First-principles data

monoclinic BeCuInSe<sub>3</sub> in Cm by DFT-r2SCAN -> In-site bond length averaged over the 4 nearest neighbours 2.603 Å
ordered In0.25Ga0.25Al0.5N in Cm by DFT-r2SCAN -> In-site bond length averaged over the 4 nearest neighbours 2.101 Å
monoclinic InAl<sub>3</sub>N<sub>4</sub> in Pm by DFT-r2SCAN -> In-site bond length averaged over the 4 nearest neighbours 2.112 Å